DFT results

Crystal  Space group  Case  Theory  Density of states within about 0.2 eV of the Fermi energy [states/eV per atom]
Ba2ZnIn  Fm-3m  (110) surface, 8.7 Å film  AM05  0.834